Calculated properties

PBEsol predicts that the (11-20) face of magnesium phosphide (Mg3P2) (P-3m1) (d_slab = 6.2 Å) has a surface energy of 0.99 J/m². MACE-MPA-0 (machine-learned potential) gives the (100) face of GeSiN2O (P2_1) (d_slab = 14.4 Å) a surface energy of 1.59 J/m². PBE gives the (10-10) face of molybdenum mononitride (MoN) (P6_3/mmc) (d_slab = 12.3 Å) (remark: doubtful: it includes the strain energy of another functional's geometry) a surface energy of 2.10 J/m². PET-OMat-S (machine-learned potential) predicts that the (100) surface of NbPSe (Immm) (8.6 Å film) has a surface energy of 1.07 J/m². WC gives the (0001) surface of beta-Ge3N4 (P63/m) (7.7 Å film) (remark: doubtful: it includes the strain energy of another functional's geometry) a surface energy of 2.10 J/m². PBE predicts that the (11-20) face of Ti2InC MAX phase (d_slab = 4.7 Å) has a surface energy of 2.12 J/m². PBE gives the (100) surface of BiSbSe3 (Pnma) (5.8 Å film) a surface energy of 0.04 J/m². PBEsol predicts that the (11-20) face of ordered Ga0.25Al0.75N (P3m1) (d_slab = 6.3 Å) has a surface energy of 2.24 J/m². rSCAN predicts that the (100) face of ordered TiSi0.5Ge0.5 (Pmn2_1) (d_slab = 9.2 Å) (remark: doubtful: it includes the strain energy of another functional's geometry) has a surface energy of 1.74 J/m². PBE gives the (010) face of B5N2P3 (Imm2) (d_slab = 7.4 Å) a surface energy of 1.66 J/m². LDA predicts that the (11-20) face of LiAgCl2 (R3m) (d_slab = 4.0 Å) (remark: doubtful: it includes the strain energy of another functional's geometry) has a surface energy of 0.21 J/m². PBEsol predicts that the (100) surface of TiSe (Pnma) (9.6 Å film) has a surface energy of 1.41 J/m². PET-MAD-S 1.6 (machine-learned potential) gives the (100) face of ordered SnS0.5Se0.5 (Pmn2_1) (d_slab = 4.1 Å) a surface energy of 0.29 J/m². PET-OMAD-S (machine-learned potential) predicts that the (110) face of half-Heusler YAuSn (F-43m) (d_slab = 9.4 Å) has a surface energy of 1.28 J/m². SevenNet-0 (machine-learned potential) predicts that the (11-20) face of Al2NP (R-3m) (d_slab = 4.7 Å) has a surface energy of 0.88 J/m². PBE predicts that the (100) surface of PtCuAl4 (I422) (12.2 Å film) (remark: doubtful: it includes the strain energy of another functional's geometry) has a surface energy of 1.51 J/m². LDA (VWN) predicts that the (001) face of AuZr2 (I4/mmm) (d_slab = 17.1 Å) (remark: doubtful: it includes the strain energy of another functional's geometry) has a surface energy of 2.47 J/m². PBEsol gives the (110) surface of AgCu3O2 (Cmce) (4.4 Å film) (remark: doubtful: the cells may differ in a second way, such as a distortion that only some of them made, so their differences needn't come from the stated change) a surface energy of 0.64 J/m². SevenNet-l3i5 (machine-learned potential) predicts that the (010) face of PtPdSi2 (P2_1/m) (d_slab = 7.1 Å) has a surface energy of 1.18 J/m². PBE gives the (010) face of ZrTiN2O (Cc) (d_slab = 10.8 Å) a surface energy of 1.26 J/m². PET-OMat-S (machine-learned potential) gives the (010) face of RhPtO4 (Cmmm) (d_slab = 12.8 Å) a surface energy of 0.98 J/m². PBE+D3(BJ) predicts that the (100) face of Ga2AlAsSb2 (Imm2) (d_slab = 8.6 Å) (remark: doubtful: it includes the strain energy of another functional's geometry) has a surface energy of 0.72 J/m². PBEsol predicts that the (001) surface of Fe2CoNi (Cmcm) (8.2 Å film) (remark: doubtful: it includes the strain energy of another functional's geometry) has a surface energy of 2.35 J/m². PET-OMAD-S (machine-learned potential) gives the (010) face of ordered Hf0.6Zr0.4N (Immm) (d_slab = 6.8 Å) a surface energy of 1.41 J/m². PBEsol gives the (10-10) face of Ti4Al2CN (P-3m1) (d_slab = 5.2 Å) a surface energy of 2.61 J/m². r2SCAN predicts that the (11-20) face of CaZn2P2 (P-3m1) (d_slab = 6.0 Å) has a surface energy of 0.91 J/m². PBE predicts that the (10-10) face of hcp zinc (P6_3/mmc) (d_slab = 11.5 Å) has a surface energy of 0.55 J/m². Experiment gives Zn (P63/mmc) a mean surface energy of 0.83 J/m² (solid-vapor, at the melting point). r2SCAN predicts that the (10-10) face of Al5GaN6 (P31m) (d_slab = 14.1 Å) has a surface energy of 2.50 J/m². MEAM (force field) predicts that the (11-20) face of NiPd (R-3m) (d_slab = 8.1 Å) has a surface energy of 1.64 J/m². PBE gives the (0001) face of ilmenite-type lithium niobate (d_slab = 4.7 Å) (remark: doubtful: it includes the strain energy of another functional's geometry) a surface energy of 0.33 J/m². PET-OMAD-S (machine-learned potential) predicts that the (11-20) surface of SrSi2 (P-3m1) (9.9 Å film) has a surface energy of 0.65 J/m². MACE-MPA-0 (machine-learned potential) gives the (100) surface of NaCuO2 (C2/m) (11.5 Å film) a surface energy of 0.25 J/m².